Computed values

vacant O site in amorphous In–Ga oxide (In:Ga = 1:1), 180-atom cell, configuration 8; HSE06 (relaxed in HSE06) + transition-state theory with r2SCAN prefactors (remark: a learned potential made the glass; not checked against measurements); trap-limited defect diffusivity at 100 °C as log10(D in cm²/s), E_F at the CBM, trapping in charge state 0 -23.3; trap-limited defect diffusivity at 200 °C as log10(D in cm²/s), E_F at the CBM, trapping in charge state 0 -18.7; trap-limited defect diffusivity at 300 °C as log10(D in cm²/s), E_F at the CBM, trapping in charge state 0 -15.7; trap-limited defect diffusivity at 400 °C as log10(D in cm²/s), E_F at the CBM, trapping in charge state 0 -13.7
the gas-phase ion-pair formation e⁻ + RuO2H → Ru(O)H⁺ + O⁻ + e⁻; B2GP-PLYP-D3(BJ)//ωB97X-D3(BJ) (remark: not checked against measurements; a ground state's spin is unsure); reaction threshold energy from thermochemistry at 0 K 13.16 eV